With r²SCAN (our DFT code, unrelaxed, k points: 4), we obtain for Ga substituting for Si in plane 2 (site 3, 4 Si neighbors) at the a-Ni0.50Si0.50/Si interface, sample 4 a bulk-to-site segregation energy of -0.18 eV and a ΔΦBn of 0.187 eV.
With r²SCAN (our DFT code, unrelaxed), we obtain for a-Ti0.50Si0.50/Si contact sample 1 with interstitial Sb in the film (site 2, neighbors: 3 Ti, 6 Si) a bulk-to-site segregation energy of 5.35 eV and a ΔΦBn of 0.051 eV.
Calculations on Ga for Ge in plane 3 (site 4, with 1 Ti, 1 Ge and 3 Si as neighbours) at a contact of amorphous Ti0.33(Si,Ge)0.67 on Si0.5Ge0.5, sample 4 with HSE06 + SOC yield a bulk-to-site segregation energy of -0.78 eV and a ΔΦBn of 0.469 eV.
With r²SCAN (VASP, relaxed, force limit: 0.01), we obtain for substitutional S on Si site 1 (1 Ge and 3 Si neighbors) in layer 4 of the a-Ti0.33(Si,Ge)0.67/Si0.5Ge0.5 interface (sample 4) a bulk-to-site segregation energy of -0.35 eV, a ΔΦBn of -0.392 eV and an excess volume introduced by the dopant of 7.77 Å3.